Calculated properties

Task: estimate the result of a mean-field microkinetic model on r²SCAN+rVV10//rev-vdW-DF2 (worse than guessing on published processes) for thermal ALD of TiN on N/Ti-terminated TiN(100) from Ti(N(CH3)2)3Cp, then N2H4 (doses: 10 Pa for 2 s then 100 Pa for 10 s, with 5 s purges) (remark: this model missed its lab check; the model lacks some of a nitride's states, so a lack of growth may be false; growth from the precursor alone may be false; the model has no sink for the precursor's carbon, so any that stays limits growth; no sign that the precursor is stable).
Answer: ALD window upper limit (scan range 50–400 °C) 400 °C

Task: estimate the transition-state theory on r²SCAN+rVV10 result for the reaction Ge-O + HCl → Ge-Cl + H-O of one molecule with one Ge-O bond in glassy GeO₂ (representative scissile bond of 1.74 Å, attacked Ge center 4-fold coordinated by O, departing O 2-fold by Ge with a bond angle of 126°) (remark: not checked against measurements; a learned potential made the glass; the highest of 2 saddles; rough, as the saddle's unstable mode wasn't resolved; the attacked bond doesn't fully break; no tunnelling or back reaction).
Answer: log10 of the pre-exponential factor in s⁻¹ at 900 °C, including the zero-point contribution 11.8

Q: What does LAK on r²SCAN geometries give for a Zn atom (bonded to 4 O; 2.90 Å from the defect) at interstitial H (charge +1; as a hydroxyl; nearest metals Ga at 2.4 Å, Ga at 2.4 Å, Zn at 2.5 Å, Zn at 2.6 Å and Zn at 2.9 Å) in amorphous gallium-zinc oxide (1:1 Ga:Zn) (remark: such values missed their lab check; a learned potential made the glass)?
A: The ⁶⁷Zn quadrupolar coupling constant C_Q is 26.9 MHz.

Q: What does rev-vdW-DF2//r²SCAN+rVV10 give for the ligand transfer F* + SiCl(CH3)3 → Cl* + SiF(CH3)3, which hands Cl to a top Zr atom (originally bonded to 6 F) on (100) face of β-ZrF₄ (1.54 nm² supercell) (remark: not checked against measurements)?
A: The energy of the lowest-energy bound state located relative to the separated reactants is -1.06 eV and the reaction energy from the most strongly bound state found to the separated products is 0.98 eV.

Task: estimate the r²SCAN result for diffusion of interstitial Sb in tetragonal Ti₂CN (I4₁/amd) (ordered phase of the alloy) (remark: not checked against measurements).
Answer: migration energy in the (001) plane 3.92 eV, upper bound on the barrier to 3D long-range migration, Em 3.97 eV, solution energy at the highest saddle point, relative to bulk Sb 16.33 eV, true interstitial energy above the ground-state configuration on a host lattice site 2.79 eV and diffusion barrier between interstitial sites, excluding paths that rest on a host atom's site 1.14 eV

Q: What does r²SCAN + one-dimensional multiphonon theory with HSE06 coupling give for B on Si's site next to interstitial Cu in α-quartz SiO2 (P3221) (net spin 1 μB at charge -1 and 0 μB at charge -2, in a metastable form at charge -1) (remark: it has rearranged away from the named sites; one charge is never the lowest (negative U); the repulsion is overstated; such values missed their lab check badly, and real capture can be far faster)?
A: The electron trapping cross-section at room temperature, direct multiphonon mechanism, trap charge -1 before capture is 3.2e-24 cm².

Q: What does r²SCAN+rVV10//rev-vdW-DF2 give for the reaction Al(CH3CH(CH2)CH3)(dmap)* → Al(CH3CH(CH2)CH3)* + dmap* on Al-terminated Ni2Al3(10-11) (dmap: 1-dimethylamino-2-propoxide) (remark: the same calculation in rev-vdW-DF2 missed its lab check; DFT didn't follow the whole path)?
A: The forward barrier Ea,fwd, referenced to the adsorbed reactant is 0.88 eV.

Q: What does r²SCAN give for Ta migration by the vacancy mechanism in NbB2 (P6/mmm) (on Nb's site, paired with a vacancy of Nb)?
A: The Bader charge of Ta in the lowest-energy configuration is 1.59 e, the magnetic moment of Ta in the lowest-energy state is 0 Bohr magnetons, the ΔV_rel (ground state) is -5.0 Å^3, the shortest Ta-B distance in the lowest-energy state is 2.41 Å and the shortest Ta-Nb distance in the lowest-energy state is 3.08 Å.

Task: estimate the transition-state theory with Eckart tunneling on PBE0-D3(BJ)//ωB97X-D3(BJ) result for the gas-phase reaction HF + SiCl(OSiH3)3 → HCl + SiF(OSiH3)3 (second reactant: a molecular model of a chloride; surface modeled: silica) (remark: not checked against measurements).
Answer: log₁₀ of the second-order rate constant (cm³ molecule⁻¹ s⁻¹) in the infinite-pressure limit at 100 °C -29.5, log₁₀ of the second-order rate constant (cm³ molecule⁻¹ s⁻¹) in the infinite-pressure limit at 200 °C -26.2, log₁₀ of the second-order rate constant (cm³ molecule⁻¹ s⁻¹) in the infinite-pressure limit at 300 °C -23.9 and log₁₀ of the second-order rate constant (cm³ molecule⁻¹ s⁻¹) in the infinite-pressure limit at 400 °C -22.3

Q: What does r²SCAN give for a defect pair of Mg on the Si site and S on the C site in 4H-carborundum (4H polytype, charge +1, C3v symmetry, local vibrational mode: the 2nd highest of 2, mostly of atoms other than the defect's Mg, in a phonon gap)?
A: The fraction of the mode's kinetic energy on a C atom 2.07 Å from the defect's Mg atom is 0.43, the fraction of the mode's kinetic energy on a C atom 2.57 Å from the defect's Mg atom is 0.17, the fraction of the mode's kinetic energy on a C atom 2.04 Å from the defect's Mg atom is 0.07 and the fraction of the mode's kinetic energy on a C atom 2.02 Å from the defect's Mg atom is 0.04.

Task: estimate the r²SCAN on HSE06 geometries result for Mn on the Al site in α-aluminum(III) oxide (R3̄c) (charge +1, spin 3/2, about C3 symmetry, nucleus: Al with 6 O at 1.85 to 1.96 Å, 3.28 Å from the atom with the most spin, mean of 3 alike) (remark: the isotropic part lacks core polarization).
Answer: ²⁷Al Fermi contact coupling A_iso 2.25 MHz and ²⁷Al anisotropic hyperfine constant b (A∥ = a + 2b) 0.73 MHz

Task: estimate the HSE06 on r²SCAN geometries result for an O atom (bonded to 2 In and 2 Zn; 3.46 Å from the defect) at an O vacancy (charge 0; the missing O was bonded to 2 In and 2 Zn; nearest metals Zn at 1.6 Å, Zn at 1.7 Å, In at 2.0 Å, In at 2.3 Å and Ga at 3.3 Å) in a-In–Ga–Zn–O with cation ratio In:Ga:Zn = 5:1:3 (remark: such values missed their lab check; a learned potential made the glass; the structure isn't a minimum in HSE06).
Answer: ¹⁷O quadrupole coupling C_Q (eQV_zz/h) 2.64 MHz

Q: What does RPBE ΔSCF on r²SCAN+rVV10 geometries give for an N atom (bonded to H and 2 C, and to Ir of the surface) of intact adsorbed HNEtMe on Ir(111)-(2×2) with 0.25 ML of O in fcc sites (coverage = 0.98/nm2) (remark: its lab check passed, but had no case like this)?
A: The N 1s BE (vs. EF, one-point calibration to experiment) is 399.74 eV.

Task: estimate the HSE06 result for Re on the In site in cubic InAl₃As₄ (P4̄3m) (ordered phase of the alloy) (remark: spin-orbit coupling matters here, and is left out; less sure for a partly filled d or f shell).
Answer: ε(+/0) − Ev 0.69 eV, Ec − ε(+/0) 1.46 eV, ε(0/−) − Ev 1.77 eV and Ec − ε(0/−) 0.38 eV

Q: What does r²SCAN+rVV10 give for a cluster of 6 rhodium atoms on hydroxylated monoclinic HfO₂(1̄11) with terminal and bridging OH densities of 2.3 and 2.3 per nm² (remark: this method missed its lab check; reactions weren't searched for, so a lower one may exist)?
A: The energy difference E(surface bonds broken) − E(lowest intact form) is 1.09 eV.

Task: estimate the PBEsol on HSE06 geometries result for an N vacancy (charge +1; 4.1 Å into the Al0.25Ga0.75N from the interface at the N face (000-1) of GaN; nearest its centre are Ga at 2.0 Å, Ga at 2.0 Å and Ga at 2.0 Å) in a stack of pseudomorphic Al0.25Ga0.75N on GaN(0001) (remark: atoms' shifts narrowly missed their lab check; one small model of the interface; the alloy is an ordered stand-in).
Answer: average initial-state Ga 2p BE shift due to the defect for 3 atoms 2.0 Å from its center 0.89 eV, defect-induced initial-state Al 2p CLS of a single atom at 2.0 Å from the centre of the defect 1.06 eV, average initial-state N 1s BE shift due to the defect for 5 atoms 3.1 Å from its center 0.50 eV, defect-induced ΔEB(N 1s) (initial state, averaged over 4 atoms 3.2 Å from the defect center, lower of 2 distinct values there) 0.48 eV, defect-induced N 1s core-level binding energy shift (initial-state approximation, single atom at 3.2 Å from the defect centre, higher-valued of 2 groups there) 0.55 eV and defect-induced initial-state Ga 2p CLS of a single atom at 3.2 Å from the centre of the defect 0.37 eV

Q: What does r²SCAN give for an O atom (bonded to 4 Zn; 3.43 Å from the defect) at an O vacancy (charge +2; the missing O was bonded to 1 In and 3 Zn; nearest metals Zn at 1.9 Å, Zn at 2.3 Å, In at 2.3 Å, Zn at 2.6 Å and Zn at 2.9 Å) in amorphous indium-zinc oxide (1:2 In:Zn) (remark: such values missed their lab check; a learned potential made the glass)?
A: The ¹⁷O quadrupole coupling C_Q (eQV_zz/h) is -2.34 MHz and the electric field gradient asymmetry parameter is 0.88.

Q: What does r²SCAN+rVV10//rev-vdW-DF2 give for the reaction Ni(CH3N(CH3)CH2C(CH3)O)(dmap)* → Ni(dmap)* + CH3N(CH3)CH2C(CH3)O* on Ni/Si-terminated NiSi(010) (axes b < a < c) (dmap: 1-dimethylamino-2-propoxide) (remark: this method puts whole depositions too far uphill)?
A: The ΔE_rxn (species adsorbed separately) is -2.47 eV.

Q: What does r²SCAN give for an O atom (bonded to 4 In; 3.53 Å from the defect) at interstitial H (charge +1; as a hydroxyl; nearest metals In at 2.7 Å, In at 2.7 Å, In at 2.8 Å, In at 2.9 Å and In at 3.0 Å) in amorphous In-Ga oxide (In:Ga = 3:1) (remark: not checked against measurements; a learned potential made the glass; includes a lasting rearrangement of the glass; without the cell's charged background, about 0.2 eV higher per unit of positive charge; with the core hole its sign may differ)?
A: The initial-state O 1s core-level binding energy shift relative to the O average in the defect-free film is 0.12 eV and the change in the atom's initial-state O 1s binding energy on introducing the defect is -0.03 eV.

Task: estimate the r²SCAN-D4//ωB97X-D3(BJ) result for gaseous Y(NCO)3 (name: tris(isocyanato)yttrium) (remark: not checked against measurements).
Answer: first vertical ionization energy 9.63 eV, adiabatic ionisation potential (AIP) 9.67 eV, EA_v 1.56 eV, adiabatic EA 1.70 eV and vertical photodetachment energy of the anion 1.94 eV

Q: What does HSE06 give for interstitial O in amorphous In-Ga-Zn oxide (In:Ga:Zn = 1:3:6) (remark: a learned potential made the glass; not checked against measurements; it may sooner change its charge at most sites; a lower hop is often missed)?
A: The standard deviation over sites of the lowest single-hop barrier (charge 0, the O-O bond passes to another pair of O) is 0.32 eV.

Task: estimate the HSE06 (partly with r²SCAN force constants) + T-matrix result for B on the As site in zinc blende indium monoarsenide (F4̄3m) (net charge -2 e) (remark: not checked against measurements; the defect's scattering is probably a little low; a charged defect's resonance can depend on the cell's size).
Answer: first (lowest) phonon-scattering resonance frequency, from phase shifts, whether sharp or broad 2.5 THz

Task: estimate the PBEsol on rescaled r²SCAN geometries result for the bound He–vacancy pair, with the vacancy on the V site, in hexagonal VSi₂ (vanadium disilicide) (P6₂22) (He coordination: 10 Si + 4 V) (remark: not checked against measurements).
Answer: binding energy of interstitial helium to the vacancy excluding ZPE (positive for attraction) 3.63 eV and vacancy trap binding energy for the helium interstitial (attraction positive, r2SCAN ZPVE included) 3.64 eV

Q: What does r²SCAN+rVV10//rev-vdW-DF2 give for AlH(CH3) adsorbed on Al/Co-terminated CoAl(110) precovered with 3.3 CH2CHCH2 per nm² (0.91 nm² cell) (remark: the same calculation in rev-vdW-DF2 missed its lab check on clean surfaces; the slab's lower magnetic state isn't used)?
A: The energy of formation from Al(s) and CH₄(g) is -1.81 eV and the change in adsorption energy relative to the clean surface (positive = weaker binding) is -0.03 eV.